Calculated properties

When V3FeO6 (R3, no. 146) is calculated with r²SCAN, the magnetic moment is 0.9 μ_B/atom.